reaction PH* → H* + P* on Mo/Si-terminated tetragonal MoSi2(110) | rev-vdW-DF2 (remark: not checked against measurements) | reaction energy (each species adsorbed separately) -0.72 eV
the reaction SiF2* → SiF* + F* on Si-terminated HfSi(210) (axes b < c < a) | r²SCAN+rVV10//rev-vdW-DF2 (remark: not checked against measurements) | reaction energy (each species adsorbed separately) 0.12 eV
conversion of adsorbed Ir(acac) into adsorbed Ir(CH3C(O)CHC(CH2)O) and adsorbed H on Ir(100), acac: acetylacetonate | RPBE//rev-vdW-DF2 (remark: this method puts whole depositions too far uphill) | reaction energy (each species adsorbed separately) -0.40 eV
Si(100)-(2×1), with one OH and one H on each dimer, and every OH on the same side of the row, reaction O-H* + O-Ta(NMe2)4* → (O)2Ta(NMe2)3* + HNMe2 (later ligand exchange; following O-H* + Ta(NMe2)5 → O-Ta(NMe2)4* + HNMe2; the grafted Ta is bonded to one O of the surface), 1.18 nm² cell | HSE06-D3(BJ)//r²SCAN+rVV10 with a ωB97M-V cluster correction (remark: not checked against measurements; may be largely strain) | reaction energy (to the separated products) -0.12 eV | reaction energy (to the adsorbed products, before desorption) -0.59 eV | desorption energy of the gaseous product 0.47 eV
NH3* + Cl* → NH2* + HCl* on Rh(211) predosed to 5.6 Cl per nm², 1.07 nm² surface supercell | rev-vdW-DF2 (remark: not checked against measurements) | reaction energy (each species adsorbed separately) 1.16 eV
amorphous HfAl2O5, reaction Hf-O + H2 → Hf-H + H-O of one molecule with one Hf-O bond, at one 2.07 Å bond picked for a low product, with the attacked Hf bonded to 7 O, and the leaving O to 2 Al and 1 Hf at angles of 103° and 104° to the bond | rev-vdW-DF2 on r²SCAN+rVV10 geometries (remark: the same calculation in r2SCAN+rVV10 missed its lab check on reaction energies; a learned potential made the glass; other bonds change too; the search is unsure in glasses with a metal; the attacked bond doesn't fully break) | reaction energy (from the free gas and the empty glass, negative if favourable) 0.74 eV
H atom transfer from adsorbed PH2 to the Si-terminated Mo5Si3(110) surface, leaving PH* | optB88-vdW//rev-vdW-DF2 (remark: not checked against measurements) | reaction energy (each species adsorbed separately) 0.12 eV
reaction BF* + H* → HF* + B* on Pt(111) | RPBE//rev-vdW-DF2 (remark: not checked against measurements) | reaction energy (each species adsorbed separately) 2.08 eV
dissociation step *W(CH2)(CH3)5 → *W(CH3)5 + *CH2 on the (110) facet of W | optB88-vdW//rev-vdW-DF2 (remark: this method puts whole depositions too far uphill) | reaction energy (each species adsorbed separately) -1.44 eV
Al(iPr-amd)(C2H5)* → Al(C2H5)* + iPr-amd* on Al-terminated Ni2Al3(10-11), iPr-amd: N,N'-diisopropylacetamidinate | r²SCAN+rVV10//rev-vdW-DF2 (remark: this method puts whole depositions too far uphill) | reaction energy (each species adsorbed separately) -0.08 eV
reaction Al(CH3CH(CH2)CH3)3* → Al(CH3CH(CH2)CH3)2* + CH3CH(CH2)CH3* on Al/Cu-terminated η2-CuAl(001) (axes b < c < a) | r²SCAN+rVV10//rev-vdW-DF2 (remark: this method puts whole depositions too far uphill; a pose with a barely broken bond is lower) | reaction energy (each species adsorbed separately) -0.46 eV
a-AlN, reaction Al-N + CH3OH → Al-OCH3 + H-N of one molecule with one Al-N bond, bond selected as typical, Al–N distance 1.87 Å, first shell of 4 N for the attacked Al and 3 Al for the leaving N, Al–N–Al angles involving the bond 110°, 114° | PBE0-D3(BJ) on r²SCAN+rVV10 geometries (remark: the same calculation in r2SCAN+rVV10 missed its lab check on reaction energies; a learned potential made the glass; other bonds change too; the search is unsure in glasses with a metal; the molecule splits at another bond first; the attacked bond doesn't fully break) | reaction energy (from the free gas and the empty glass, negative if favourable) 3.64 eV
AlH(CH3)2* + CuI* → AlH(CH3)2I* + Cu* on Al/Cu-terminated θ-CuAl2(101) | rev-vdW-DF2 (remark: this method puts whole depositions too far uphill; a bond is so stretched that an adsorbate may be little more than its pieces) | reaction energy (each species adsorbed separately) -0.08 eV
reaction Zr(N(CH3)2)2* → Zr(N(CH3)2)* + N(CH3)2* on Al-terminated D023-ZrAl3(110) | RPBE//rev-vdW-DF2 (remark: this method puts whole depositions too far uphill) | reaction energy (each species adsorbed separately) -0.36 eV
the reaction AlFI2* → AlFI* + I* on Al-terminated NiAl(100) | rev-vdW-DF2 (remark: this method puts whole depositions too far uphill) | reaction energy (each species adsorbed separately) -0.16 eV
bare α-quartz SiO2(0001), closed by siloxane bridges, etch step (*O)4Si + HF(g) → (*O)3SiF + *OH (HF breaking the Si-O back bond), surface unit cell of 1.44 nm² | rev-vdW-DF2//r²SCAN+rVV10 (remark: not checked against measurements) | reaction energy (from the separated reactants to the product, at the best site found) -1.04 eV
a-LaAlO3, reaction Al-O + HCl → Al-Cl + H-O of one molecule with one Al-O bond, lowest value found among bonds of this type | r²SCAN on r²SCAN+rVV10 geometries (remark: the same calculation in r2SCAN+rVV10 missed its lab check on reaction energies; a learned potential made the glass; the search is unsure in glasses with a metal; the attacked bond doesn't fully break) | reaction energy (from the free gas and the empty glass, negative if favourable) -1.14 eV
hydroxylated ZnO (wurtzite) (0001), 5.6 bridging OH/nm^2, reaction O-H* + In(acac)3 → O-In(acac)2* + Hacac (first ligand exchange), surface cell area 1.08 nm² | r²SCAN+rVV10 (remark: not checked against measurements; the polar slab has an unscreened field) | reaction energy (from the separated reactants to the separated products) -0.70 eV | reaction energy (from the separated reactants to the separated products, at the best site found) -0.86 eV | reaction energy (from the separated reactants to the adsorbed products, before desorption) -1.91 eV | desorption energy of the gaseous product 1.21 eV
a-Si2N2O slab carrying 1.7 NH2, 3.4 OH and 3.4 NH per nm² of surface, etch step (*NH)2(*O)SiF + HCl(g) → (*NH)2SiClF + *OH (HCl breaking the Si-O back bond), Si site with initial bond lengths Si–F 1.59 Å, Si–O 1.64 Å, Si–N 1.69 and 1.71 Å, 1.64 Å bond cleaved, 1.18 nm² cell | rev-vdW-DF2//r²SCAN+rVV10 (remark: not checked against measurements; one patch of a glass that a learned potential made; one site of one small amorphous model; the surface is metastable, as it has a lower form) | reaction energy (from the separated reactants to the product, at the best site found) -0.31 eV
dissociation of adsorbed cyclo[CCH2CHCHCH] into cyclo[CCHCHCHCH]* and H* on Hf/N-terminated HfN(100) | rev-vdW-DF2 (remark: not checked against measurements) | reaction energy (each species adsorbed separately) -0.94 eV
otherwise clean (110)-oriented GaSb surface, reaction C(CH3)3* → H* + CH2C(CH3)2(g) (β-hydride elimination; the group's β H atom goes to a surface Sb atom that is bonded to its site) at two bonded surface atoms (Ga-C(CH3)3 and bare Sb), surface cell area 1.58 nm² | HSE06-D3(BJ)//r²SCAN+rVV10 (remark: not checked against measurements; its electronic state is in doubt) | reaction energy (to the separated products) 1.35 eV | reaction energy (to the adsorbed products, before desorption) 1.19 eV
a-WO3, reaction W-O + HCl → W-Cl + H-O of one molecule with one W-O bond, for one 1.76 Å W–O bond selected for low product energy, attacked W coordinated by 5 O, leaving O by 2 W, W–O–W angle 126° | r²SCAN on r²SCAN+rVV10 geometries (remark: the same calculation in r2SCAN+rVV10 missed its lab check on reaction energies; a learned potential made the glass; its cells are open ones, with large voids; the search is unsure in glasses with a metal; the molecule splits at another bond first) | reaction energy (from the free gas and the empty glass, negative if favourable) -1.05 eV
reaction Si2H6* → 2 SiH3* on Si-terminated PtSi(011) (axes b < a < c) precovered with 6.3 Cl per nm², 1.58 nm² surface supercell | r²SCAN+rVV10//rev-vdW-DF2 (remark: not checked against measurements; the surface itself rearranges) | reaction energy (each species adsorbed separately) -0.48 eV
*CHCHCCHCHCHC decomposition to *CHCCHCHCHC + *CH over the Ni/Si-terminated (010) facet of NiSi (lattice constants b < a < c) | RPBE//rev-vdW-DF2 (remark: not checked against measurements; the surface itself rearranges) | reaction energy (each species adsorbed separately) 0.36 eV